Formula	Space group	System	Theory	Remark	Result
BaSi2	P4332	+1.5% biaxial strain in the (001) plane, other dimensions held	PBEsol	-	min. optical phonon freq. at Γ (imag. as negative) 52.68 cm^-1
C₃HClO₃	P2₁/c	-	rVV10	-	min. optical phonon freq. at Γ (imag. as negative) 31.14 cm^-1
C₅H₄N₂O₃S₂	P1̄	pressure: 1 GPa	PET-MAD-S 1.6+D3(BJ) (machine-learned potential)	-	min. optical phonon freq. at Γ (imag. as negative) 69.13 cm^-1
Sn₅Pb₄Si	Cm	-	SevenNet-0 (machine-learned potential)	-	min. optical phonon freq. at Γ (imag. as negative) 16.62 cm^-1
LaCuOTe	P4/nmm	-	r2SCAN	-	min. optical phonon freq. at Γ (imag. as negative) 17.62 cm^-1; direction-averaged optical dielectric constant 7.990; long-wavelength index of refraction (isotropic average) 2.827
Ti₂FeCo	P4/mmm	-	PBEsol	-	min. optical phonon freq. at Γ (imag. as negative) 159.1 cm^-1
Ca₃Ag₂Al	P4/mmm	-	PET-OMat-S (machine-learned potential)	-	min. optical phonon freq. at Γ (imag. as negative) 61.55 cm^-1
Zr₂TiMoSi₄	Pm	-	MACE-MPA-0 (machine-learned potential)	-	min. optical phonon freq. at Γ (imag. as negative) 117.5 cm^-1
ZrV₃	P4/nmm	-	r2SCAN	-	min. optical phonon freq. at Γ (imag. as negative) 28.71 cm^-1
Ca₂Cu₃AlSn₄	P4̄m2	-	PET-OMat-S (machine-learned potential)	-	min. optical phonon freq. at Γ (imag. as negative) -29.40 cm^-1
CoAg	P2₁/m	-	MACE-MPA-0 (machine-learned potential)	doubtful	min. optical phonon freq. at Γ (imag. as negative) 44.80 cm^-1
Zn₂Si₂As₃Sb	C2	-	r2SCAN	-	min. optical phonon freq. at Γ (imag. as negative) 75.19 cm^-1
CsAuBr₂I	I4/mmm	-	PET-OMAD-S (machine-learned potential)	-	min. optical phonon freq. at Γ (imag. as negative) 16.25 cm^-1
Sn₃Sc₂Se₃Te₃	C2/m	-	MACE-MPA-0 (machine-learned potential)	-	min. optical phonon freq. at Γ (imag. as negative) -73.31 cm^-1
CH₇F₅N₆O₂S	P1̄	pressure: 3 GPa	CHGNet 0.3.0+D3(BJ) (machine-learned potential)	doubtful: it relaxed to a cell whose proportions differ from the given one's by over 8%	min. optical phonon freq. at Γ (imag. as negative) 59.86 cm^-1
LiNbFeSn	F4̄3m	-	optB86b-vdW	-	min. optical phonon freq. at Γ (imag. as negative) 191.8 cm^-1
Nb₄Zn₃	P6/mmm	-	PBEsol	-	min. optical phonon freq. at Γ (imag. as negative) 131.8 cm^-1
AsCl3	R-3	at 4 GPa	LDA	doubtful: it relaxed to a cell whose proportions differ from the given one's by over 8%	min. optical phonon freq. at Γ (imag. as negative) 72.40 cm^-1
NpAl₃	Pm3̄m	uniaxially strained by +3% along [110]	SevenNet-0 (machine-learned potential)	not the ground state	min. optical phonon freq. at Γ (imag. as negative) 86.09 cm^-1
BaAg₂GeS₃Se	P2₁	-	PET-OMat-S (machine-learned potential)	-	min. optical phonon freq. at Γ (imag. as negative) 30.12 cm^-1
MnFe₄Al₃	P4/mmm	-	PET-OMat-S (machine-learned potential)	-	min. optical phonon freq. at Γ (imag. as negative) 125.5 cm^-1
Sr₆N₂BiP	Fm3̄m	-	PBEsol	-	min. optical phonon freq. at Γ (imag. as negative) -44.45 cm^-1
Fe₅Ni₇	Cmmm	-	MACE-MPA-0 (machine-learned potential)	-	min. optical phonon freq. at Γ (imag. as negative) 91.88 cm^-1
V5Ge	Cmmm	-	PET-OMat-S (machine-learned potential)	-	min. optical phonon freq. at Γ (imag. as negative) 125.8 cm^-1